Calculated properties

crystal & symmetry & case & functional & calculated band gap [eV] \\
\hline
SnSO & Imma & - & mTASK & 2.3 \\
SbAsO$_{3}$ & P2$_{1}$/c, #14 & freestanding sheet, 2-layer & HSE06+D3 & 4.9 \\
YAuBi2 & - & (101) film, about 8 Å thick ({112} on the underlying tetragonal axes), with P for the outermost Bi & DFT-HSE06 & 0.0 \\
La2GaTe & R-3m & (11-20) surface, 6.5 Å film & DFT-PBEsol & 0.0 \\